Computed values

[r2SCAN+rVV10] Ru(0001)-(2×2) with 0.25 ML of O in hcp sites, surface Ru atom (bonded to 9 Ru, and to O of the adsorbate; 1.2 Å below the adsorbate-free surface's top heavy atom) beside intact adsorbed EtOH, coverage = 0.99/nm2: shortest Ru-Ru bond distance = 2.57 angstrom, longest Ru-Ru bond distance = 2.72 angstrom, substrate–adsorbate bond distance d(Ru–O) = 2.21 angstrom